{"formula": "NaCl-type indium monoselenide", "measured": "InSe (phase not stated): band gap = 1.2 eV (direct, bulk)", "xc": "optB88-vdW", "theoretical E_gap [eV]": 0.00}
{"formula": "BaSn2Te3", "sg": "#15", "xc": "HSE06 hybrid DFT", "theoretical E_gap [eV]": 1.36}
{"formula": "Cs2PdS2", "sg": "Cmc21", "case": "(100) surface, 7.4 Å film", "xc": "HSE12+SOC", "theoretical E_gap [eV]": 1.83}
{"formula": "Na3H2I", "case": "film with its surfaces parallel to the (100) planes, film thickness ~9 Å, plane indexed on the ordered lattice", "xc": "HISS", "theoretical E_gap [eV]": 4.75}
{"formula": "SrZn2", "sg": "#194", "case": "(10-10) facet, 15.0 Å thick film", "xc": "HSE06 hybrid DFT", "theoretical E_gap [eV]": 0.00}
{"formula": "MgHf4In5", "sg": "P4/mmm", "xc": "HSE06 hybrid DFT", "theoretical E_gap [eV]": 0.00}
{"formula": "Pd3PtP2Te6", "sg": "#164", "xc": "HSE06 hybrid DFT", "theoretical E_gap [eV]": 0.00}
{"formula": "Pb2GeBr6", "sg": "#162", "case": "2D sheet, number of layers: 2", "xc": "HSE06 hybrid DFT", "theoretical E_gap [eV]": 3.24}
{"formula": "BeZnS2", "sg": "#122", "case": "(1 1 0) facet, 5.4 Å thick film", "xc": "DFT-LDA", "theoretical E_gap [eV]": 2.67}
{"formula": "BaSr3Ir2O9", "sg": "#164", "xc": "DFT (PBEsol)", "theoretical E_gap [eV]": 0.00}
{"formula": "Zr3Rh2AuAl3", "sg": "#189", "case": "(10-10) facet, 18.8 Å thick film", "xc": "r2SCAN+SOC", "theoretical E_gap [eV]": 0.00}
{"formula": "InGaTe3", "sg": "#14", "case": "(0 0 1) facet, 11.0 Å thick film", "xc": "MS1", "theoretical E_gap [eV]": 1.07}